Computed values

We ran r2SCAN on an additional ruthenium atom in the amorphous MgAl2O4 matrix (0 charge state, average over supercells) (remark: a learned potential made the glass) and found that its Bader charge of Ru in the initial state of the migration is -0.27 e, its net spin moment at the start of migration is 0.0 Bohr magnetons, its first-neighbor distance of Ru at the starting point of the migration path is 2.10 Å and its lattice strain energy of the amorphous network before the migration jump is 1.67 eV.

When an extra Ru atom in porous organosilicate glass (SiCOH) with two methyl groups to three Si (0 charge state, average over supercells) is calculated with r2SCAN (remark: the glass is a bond-switching model; an electronic state is unsure; a saddle is unconfirmed), the Bader atomic charge of Ru at the TS of the hop is 0.21 e, the NN distance of Ru (migration transition state, TS) is 1.74 Å and the elastic strain energy of the glass network at the migration transition state is 5.03 eV.

When a substitutional Ru atom (Ru_Co) in Co (space group Fm-3m) (108-atom host supercell) is calculated with r2SCAN, the QTAIM atomic charge q(Ru) is -0.33 e, the shortest Ru-Co interatomic distance is 2.53 Å, the displacement of Ru from the ideal lattice site is 0.00 Å, the coordination number of Ru is 12, the Ω_rel is 4.7 Å^3 and the isotropic part of the elastic dipole tensor is 6.1 eV.

When Ru migration by the vacancy mechanism in IrAl (space group Pm-3m) (on Ir's site, paired with a vacancy of Ir) is calculated with r2SCAN, the Bader charge on Ru at the saddle point is -1.95 e, the magnetic moment of Ru at the transition state is 0 Bohr magnetons, the V_rel (saddle point) is 1.4 Å^3, the shortest Ru–Al separation in the transition-state geometry is 2.54 Å and the shortest Ru–Ir separation in the transition-state geometry is 2.93 Å.

When a surface Ru atom (bonded to O and 9 Ru, and to 2 C and Co of the adsorbate; 1.0 Å below the adsorbate-free surface's top heavy atom) beside reacted dicobalt hexacarbonyl tert-butylacetylene (split into C12H9Co2O6 (on O and Ru) and H (on Ru)) on 0.25 ML O(hcp)/Ru(0001)-(2×2) (adsorption density 0.57 nm⁻²) is calculated with r2SCAN on r2SCAN+rVV10 geometries (remark: other products may be lower), the atoms-in-molecules (AIM) charge on Ru in the ground state is 0.37 e and the Bader charge on Ru in the core-hole state, including the charge of the hole is 0.04 e.

We ran r2SCAN on an extra Ru atom in amorphous Sc2O3 (charge +3, mean over cells' lowest sites) (remark: a learned potential made the glass) and found that its electrons lost by Ru according to Bader charge analysis is 1.38 e and its spin moment of the whole cell (N↑ − N↓) is 2 Bohr magnetons.